Within LDA, HfPbLi2Se4 in Pmm2, no. 25 is found to have a calculated lowest direct bandgap of 0.538 eV.

Within PBE, ZrPbO3 in Pm-3m, no. 221 (P = 5 GPa) is found to have a calculated lowest direct bandgap of 2.371 eV.

Within HSE06@PBE, α-Ga2O3 in R-3c, no. 167 is found to have a calculated lowest direct bandgap of 4.639 eV. When it is measured, the smallest direct gap is 5.3 eV (α (corundum)).

Within mBJ, ordered Ge0.5Si0.5O2 in P2_1/c, no. 14 (uniaxial strain ∥ [100]: -0.5%) is found to have a calculated lowest direct bandgap of 4.548 eV.